Simulation summary

* CuAl2-type CrSb2 (space group I4/mcm, tetragonal), neutral Sb monovacancy (VSb), in the chromium-rich limit, using a cell of 24 atoms: r²SCAN (remark: doubtful: it includes the strain energy of another functional's geometry) E_f 0.28 eV
* RuCu2Al6 (space group P-3m1, trigonal), neutral Ru monovacancy (VRu), 36-atom cell, μi = μi(pure element): PBE E_f 1.38 eV
* ordered NaCl0.5Br0.5 (space group R-3m, rhombohedral), neutral Na self-interstitial (Na_i), 28-atom cell, μi = μi(pure element): TPSS (remark: doubtful: it includes the strain energy of another functional's geometry) E_f 2.46 eV
* MgHg2N2 (space group P-3m1, trigonal), neutral Hg monovacancy (VHg), 35-atom cell, μi = μi(pure element): PBE E_f 0.58 eV